DFT results

| Compound | Symmetry | Method | States at the Fermi level [per eV per atom] |
|---|---|---|---|
| Ce3Nd4PmN8 | R-3m | r²SCAN | 0.49 |
| YFe2B2C | I4/mmm | r²SCAN | 0.39 |
| Pt2SnSb3 | Pm | r²SCAN | 0.23 |
| RuRhGaGe | F-43m | r²SCAN | 0.25 |
| HfTiGa2 | I4_1md | r²SCAN | 0.35 |
| TiPt2Au | P4/mmm | r²SCAN | 0.39 |
| Sc2AgIn5 | Pbam | r²SCAN | 0.36 |
| Ta2RuRh | C2/m | r²SCAN | 0.55 |
| Zr3C2 | R-3m | r²SCAN | 0.42 |
| Ba2RhPd4Sb3 | P-4m2 | r²SCAN | 0.73 |
| C15 NbCr2 | Fd-3m | r²SCAN | 0.99 |
| La2MnAu3Ge4 | P-4m2 | r²SCAN | 0.26 |
| SrPd2GeSi | P4/nmm | r²SCAN | 0.46 |
| Ti3Pd2Si3 | Cmcm | r²SCAN | 0.62 |
| YAu3Ga | Pnma | r²SCAN | 0.38 |
| Zr5In3S | P63/mcm | r²SCAN | 0.57 |